formula  space group  system  method  remark  result
AsGa2N  P3m1  -  PBE  -  unit-cell parameter a 3.628 Å; c lattice constant 6.104 Å; density 5.451 g/cm^3; mean nearest-neighbor separation 2.118 Å; shortest interatomic distance d_min 1.971 Å
ordered AlAs0.5Sb0.5  R3m  neutral Sb-on-Al antisite (SbAl) (next to 3 As and 1 Sb), simulation box of 28 atoms  PBE  -  average nearest-neighbor outward relaxation at the defect site 0.261 Å; greatest distance moved by any host atom 0.333 Å
ordered Cs0.75Rb0.25Cl  Cmmm  neutral Rb-on-Cs antisite (RbCs) (site 2 of 2), 32-atom host supercell, chemical potentials taken from the elemental phases  LDA  doubtful: it includes the strain energy of another functional's geometry  ΔEf 0.26 eV
FeB-type TiSi  Pnma  (001) surface, 10.0 Å film  PBE  -  mean nearest-neighbor separation 2.468 Å; height difference between the highest and lowest nuclei in the film 9.194 Å; shortest interatomic distance d_min 2.381 Å
Hg2Te3Zn  C2  substitutional In on the Hg site (InHg), site fraction 1/8  PET-OMat-S (machine-learned potential)  -  energy of substitution -0.10 eV
ordered In0.5Ga0.5S  P-6m2  neutral Ga-on-In antisite (GaIn), simulation box of 32 atoms  PBE+D3(BJ)  doubtful  calculated widest gap in the density of states around EF 0.997 eV
AsCa2Cl  P3m1  substitutional Se on the Cl site (SeCl), site fraction 1/9  PBE+D3(BJ)  -  energy of substitution 1.88 eV
MoSe2Te2Ti  P-6m2  substitutional Sb on the Se site (SbSe), -0.8% biaxial strain in the (0001) plane (indexed on the ordered cell), 1 in 8  PBE+D3(BJ)  -  energy of substitution 1.46 eV
AlGa2P3  P3m1  (11-20) facet, 3.9 Å thick film  PBE  -  electron affinity χ 3.73 eV
Co3Si5Zn  P3m1  -  WC  doubtful: it includes the strain energy of another functional's geometry  formation enthalpy -0.39 eV atom⁻¹
Al4CuIr  I422  (100) facet, 9.1 Å thick film  PBE  -  surface energy σ 1.44 J/m²
calcite-type scandium orthoborate  -  substitutional N on the O site (NO), 16.7% N-doped  r²SCAN  doubtful  maximum local spin moment 0.574 Bohr magnetons
Al4Cu  Immm  neutral vacant Cu site (VCu), supercell size: 35 atoms, chemical potential limit: Al-rich  PBEsol  -  ΔEf 0.78 eV
ordered Cd0.8Hg0.2Te  I-4  -  PET-MAD-S 1.6 (machine-learned potential)  -  elastic constant C44 14.69 GPa
O4Sn3Zn  I4mm  two-dimensional structure, 3 ML  B3LYP  -  calculated band gap 2.58 eV
ordered Ga0.8Al0.2As  R3m  (11-20) facet, 6.1 Å thick film  r²SCAN  doubtful: it includes the strain energy of another functional's geometry  surface energy σ 0.79 J/m²
Bi2SeTe2  R-3m  two-dimensional structure, 3 ML  PBE+D4  -  electron affinity χ 4.63 eV
ordered PbS0.8Te0.2  R-3m  -  HSE03  -  calculated band gap 0.85 eV
As3HgZn4  P4/mmm  neutral interstitial Hg (Hg_i), simulation box of 32 atoms  PBEsol  -  D(E) averaged from about 0.4 eV below to about 0.4 eV above EF 0.270 states/eV per atom
VMoGe4  P21/m  -  PET-OMat-S (machine-learned potential)  without LO-TO splitting  ω_max(Γ) 306 1/cm
InO3Sc  R3c  -  PBEsol  -  elastic constant C44 71.26 GPa; ν (Hill average) 0.322; longitudinal wave velocity of the polycrystalline aggregate 6.890 km s⁻¹; transverse elastic wave velocity in the polycrystal 3.527 km s⁻¹; Debye temperature ΘD from the average sound velocity 511.8 K
In5AlSb6  Cm  Cd substituting for In (site 1 of 5), 6.67% Cd  PBE  -  unit-cell parameter a 20.20 Å; b-axis lattice constant 4.638 Å; c lattice constant 9.277 Å; average distance from the dopant site to its 4 nearest neighbors 2.825 Å; atomic volume change ΔΩ/Ω0 -0.329 %
Ga3Sn  Cm  substitutional Zn on the Ga site (ZnGa) (site 1 of 3), site fraction 1/24  PBEsol  -  unit-cell parameter a 7.618 Å; b-axis lattice constant 5.058 Å; c lattice constant 4.489 Å; average distance from the dopant site to its 7 nearest neighbors 2.729 Å; atomic volume change ΔΩ/Ω0 -0.437 %
AlTa  Cmmm  (010) facet, 14.8 Å thick film  LDA  -  D(E) averaged from about 0.2 eV below to about 0.2 eV above EF 0.526 states/eV per atom